DFT results

According to PBE, cesium bismuthide (Cs3Bi) (P6_3/mmc, hexagonal) has a mass density of 4.13 g/cm^3, an energy relative to the most stable decomposition products of -72 meV atom⁻¹, an atomisation energy per atom of 1.52 eV/atom and a N(EF) of 0.08 per eV per atom. As measured, Cs3Bi (cubic, Fd-3m) has a density of 5.01 g/cm³ (calculated (X-ray) density).